Q: What does r²SCAN give for the (10-10) surface of Zn4AuZr (P6/mmm) (2 Zn termination above ZrAu)?
A: The outward displacement of the outermost Zn atoms relative to the slab centre is -0.02 Å.

Task: estimate the r²SCAN result for the (0001) surface of CoNiAsO6 (P-31c) (half a plane of Ni termination above 3 O).
Answer: outward displacement of the outermost Ni atoms relative to the slab centre -0.52 Å

Task: estimate the r²SCAN result for the (10-1) surface of Y5HfN6 (C2/m) (ending in N over Y5HfN4).
Answer: outward displacement of the outermost N atoms relative to the slab centre -0.13 Å

Task: estimate the r²SCAN+rVV10 result for the (001) surface of anti-Ruddlesden–Popper Ba4As2O (Ba termination above As).
Answer: outward displacement of the outermost Ba atoms relative to the slab centre 0.02 Å

Q: What does r²SCAN+rVV10 give for the (110) surface of C15H16AgN3O3S (P-1) (2 H (out of C2H5S) termination above half a plane of C, C2H3S (out of C2H5S) and C3H)?
A: The outward displacement of the outermost H atoms relative to the slab centre is 0.07 Å.

Task: estimate the r²SCAN result for the (100) surface of Os4Sr7O19 (C2/m) (2 O termination above Sr).
Answer: outward displacement of the outermost O atoms relative to the slab centre -0.01 Å

Q: What does r²SCAN give for the (100) surface of B2 zirconium cobalt (Pm-3m) (half a plane of Zr termination above Co)?
A: The outward displacement of the outermost Zr atoms relative to the slab centre is -0.28 Å.

Q: What does r²SCAN give for the (010) surface of Ca2(Se2O5)(SeO3) (P-1) (ending in O over O, Se and Se)?
A: The outward displacement of the outermost O atoms relative to the slab centre is -1.17 Å.

Q: What does r²SCAN+rVV10 give for the (100) surface of magnesium amidoborane monoammoniate (P21/c) (half a plane of H termination above half a plane of H, N, half a plane of H and B)?
A: The outward displacement of the outermost H atoms relative to the slab centre is -0.19 Å.

Task: estimate the r²SCAN+rVV10 result for the (100) surface of Cs3SbS4·H2O (P21/c) (S termination above Cs).
Answer: outward displacement of the outermost S atoms relative to the slab centre -0.01 Å

Task: estimate the r²SCAN+rVV10 result for the (-111) surface of C12H12BN8Tl (P-1) (N (out of C2N2H) termination above H (out of C2H), CH (out of CH2), C, H, H (out of CH2), 2 H, 2 C (out of C2H), C2NH (out of C2N2H) and N).
Answer: outward displacement of the outermost N atoms relative to the slab centre -0.08 Å

Task: estimate the r²SCAN result for the (100) surface of GaPd2Dy (Pnma) (Dy termination above Ga).
Answer: outward displacement of the outermost Dy atoms relative to the slab centre -0.32 Å

Task: estimate the r²SCAN+rVV10 result for the (010) surface of KOH·4H2O (P21/c) (H termination above H and O).
Answer: outward displacement of the outermost H atoms relative to the slab centre 0.06 Å

Q: What does r²SCAN give for the (102) surface of Al6NiCa (P4/mmm) (Al termination above 2 Al)?
A: The outward displacement of the outermost Al atoms relative to the slab centre is -0.39 Å.

Task: estimate the r²SCAN result for the (001) surface of stannite InZn2CuS4 (I-42m) (half a plane of Zn termination above 2 S).
Answer: outward displacement of the outermost Zn atoms relative to the slab centre -1.07 Å

Q: What does r²SCAN give for the (001) surface of alpha-calcium borohydride (Fddd) (2 H termination above BH2)?
A: The outward displacement of the outermost H atoms relative to the slab centre is 0.06 Å.

Task: estimate the r²SCAN result for the (001) surface of KY(SeO3)2 (Pnma) (ending in 2 O over Se and Y).
Answer: outward displacement of the outermost O atoms relative to the slab centre 0.00 Å

Task: estimate the r²SCAN result for the (001) surface of silicon dioxide (P-1) (O termination above Si).
Answer: outward displacement of the outermost O atoms relative to the slab centre 0.14 Å

Task: estimate the r²SCAN result for the (10-10) surface of Al3Zr5C (P63/mcm) (Al termination above Zr).
Answer: outward displacement of the outermost Al atoms relative to the slab centre 0.01 Å

Q: What does r²SCAN+rVV10 give for the (10-1) surface of Sn2Se3S (P-1) (Se (out of Sn2Se3) termination above S, Sn2Se2 (out of Sn2Se3) and Sn2Se3)?
A: The outward displacement of the outermost Se atoms relative to the slab centre is -0.30 Å.

Q: What does r²SCAN give for the (10-10) surface of In2NiY6 (P-62m) (Y termination above In)?
A: The outward displacement of the outermost Y atoms relative to the slab centre is -0.20 Å.

Q: What does r²SCAN give for the (100) surface of Heusler SnNbNi2 (half a plane of Ni termination above NbSn)?
A: The outward displacement of the outermost Ni atoms relative to the slab centre is -0.50 Å.

Task: estimate the r²SCAN+rVV10 result for the (021) surface of TaSe5 (Cmcm) (ending in Se over Se and Se).
Answer: outward displacement of the outermost Se atoms relative to the slab centre 0.21 Å

Task: estimate the r²SCAN result for the (0001) surface of SrPtSbO6 (P312) (ending in half a plane of Sr over 3 O).
Answer: outward displacement of the outermost Sr atoms relative to the slab centre -0.48 Å